| Crystal | System | Method | Remark | Result |
|---|---|---|---|---|
| (0001)-oriented β-Si3N4 with surface concentrations of 6.0 × 10¹⁴ NH2/cm² and 6.0 × 10¹⁴ NH/cm² | surface N atom (bonded to 2 Si, and to Al of the adsorbate; 1.4 Å below the adsorbate-free surface's top heavy atom) beside the adsorbed product of the step N-AlMe2* + NH3 → N-AlMe(NH2)* + CH4 (earlier: AlMe3 monomer binds at N-H and loses Me as CH4), θ = 0.67 nm⁻² | r²SCAN on r²SCAN+rVV10 geometries | the product may have lower forms | ground-state q_Bader(N) -2.32 e; final-state Bader charge of N, including the core-hole charge -1.72 e |
| amorphous SiO2 with 4.1 OH groups/nm² | N atom (in a molecule with no bond to the surface; bonded to 2 H and C; accepting an H bond from O, donating an H bond to O) of intact adsorbed BuNH2, θ = 0.69 nm⁻² | r²SCAN on r²SCAN+rVV10 geometries | one small patch, and a learned potential made the glass; the surface is metastable, as it has a lower form | ground-state q_Bader(N) -1.22 e; final-state Bader charge of N, including the core-hole charge -1.25 e; Bader electrons gained by the adsorbate upon core-hole creation (overestimates the charge transfer) 0.17 |